First-principles data

Q: What does DFT-r2SCAN give for body-centred cubic tungsten (110) surface carrying one hydrogen adatom per surface cell (surface cell area 114 Å²)?
A: The mean W-H bond length between added atoms and the substrate is 2.00 Å.